First-principles data

Na$_2$TlNbO$_4$ (space group I$\bar{4}$2m) by DD-r2SCANH => theoretical direct gap E$_g$,dir 5.772 eV
HP1-SiS$_2$ (space group P2$_1$/c), +3.6% shear strain between [010] and [100] by N12-SX => theoretical direct gap E$_g$,dir 4.568 eV, orientationally averaged effective hole mass (harmonic average) 1.614 m0
BaSrLaTaO$_6$ (space group Cm), +3% uniaxial strain along [001] by HSE06 => theoretical direct gap E$_g$,dir 5.285 eV, ΔE vs. the undeformed cell 7.438 meV atom⁻¹, tension-positive uniaxial stress 5.154 GPa
ordered Ga$_{0.5}$Al$_{0.5}$As (space group P$\bar{4}$m2) by LDA => theoretical direct gap E$_g$,dir 1.141 eV
Sr$_2$ZrSnO$_6$ (space group Pmm2) by PBEsol => theoretical direct gap E$_g$,dir 2.964 eV
PbCdSnS$_3$ (space group P3m1) by r²SCAN => theoretical direct gap E$_g$,dir 0.709 eV
CS$_2$ (space group Pa$\bar{3}$), +0.8% biaxial strain in the (001) plane by SCAN => theoretical direct gap E$_g$,dir 3.783 eV
CdCN$_2$ (space group R$\bar{3}$m), +2.4% shear strain between [11-20] and [0001] by HSE06 => theoretical direct gap E$_g$,dir 3.673 eV, ΔE vs. the undeformed cell 0.341 meV atom⁻¹, σ$_{shear}$ 0.334 GPa
C$_5$H$_4$N$_2$O$_3$S$_2$ (space group P$\bar{1}$), -2.4% biaxial strain in the (001) plane by CAM-B3LYP => theoretical direct gap E$_g$,dir 6.130 eV
CH$_3$F$_2$NOS (space group P$\bar{1}$), +2% biaxial strain in the (100) plane, other dimensions held by HSE06+D3 => theoretical direct gap E$_g$,dir 7.007 eV, ΔE vs. the undeformed cell -0.061 meV atom⁻¹, avg. in-plane stress (+ = tension) 0.374 GPa
C6H16Al2Cl4N2 (space group P-1) by HSE06+D3(BJ) => theoretical direct gap E$_g$,dir 7.228 eV, orientationally averaged effective hole mass (harmonic average) 2.804 m0
BaSr$_3$O$_3$ (space group Imm2) by HSE06 => theoretical direct gap E$_g$,dir 0.653 eV